With r2SCAN, we obtain for LaGaGe (lanthanum gallium germanide) (P6/mmm, No. 191) a formation energy from the elements of -0.8 eV atom⁻¹.